Computed values

Compound & Space group & System & Method & Calculated electronic band gap [eV] \\
\hline
SnRhZrLi & F-43m & -0.75% biaxial strain in the (001) plane & TPSSh & 1.76 \\